With PBEsol, we obtain for the (101) K2RuCl4Br2 surface in I4/mmm (d_slab = 11.4 Å) a net moment of 0.2 μB per atom.
Calculations on the (100) HfFeGe surface in I4/mmm (d_slab = 5.6 Å) with PBEsol yield a net moment of 0.3 μB per atom.
Calculations on the (100) CoPt8 surface in I4/mmm (d_slab = 16.5 Å) with HSE06 yield a net moment of 0.6 μB per atom.
Calculations on the (010) Ca2VO4 surface in Pbam (d_slab = 13.7 Å) with TASK yield a net moment of 0.1 μB per atom.